Simulation summary

At the HSE06 level, HfMoSi₂C₄ [P3m1] (under biaxial strain of -2% in the (0001) plane) shows a calculated energy gap of 0.00 eV.

According to LAK, L12 Ni₃Co has a calculated energy gap of 0.00 eV.

At the HSE06 level, Sc₃RhGa₂ [P4/mmm] shows a calculated energy gap of 0.00 eV.

According to HSE06, In2AlP2As [P3m1] has a calculated energy gap of 1.82 eV.

At the r²SCANh level, LaCuSeTe [R-3m] shows a calculated energy gap of 1.50 eV.

According to PBEsol, Co₂NbV [P4/mmm] has a calculated energy gap of 0.00 eV.

At the DD-r²SCANH level, 10H-zinc sulphide [P6₃mc] (under biaxial strain of +1.5% in the (11-20) plane) shows a calculated energy gap of 3.78 eV. When unstrained ZnS (sphalerite, F-43m) is measured, the band gap is 3.6 eV.

According to HSE06, CaZnSi2 [R-3m] has a calculated energy gap of 0.00 eV.

At the MS1 level, CaIr2SiGe [I4mm] (-1% biaxial strain in the (100) plane) shows a calculated energy gap of 0.00 eV.

At the BEEF-vdW level, bismuth indate (BiInO₃) [R3c] shows a calculated energy gap of 3.24 eV.

According to revTPSS, Pb₅SSe₃Te [I4mm] (under uniaxial strain of -2.25% in the [001] direction) has a calculated energy gap of 0.34 eV.

At the r²SCANh level, SnSi₅ [I-4m2] (under uniaxial strain of +2.4% in the [110] direction) shows a calculated energy gap of 0.82 eV.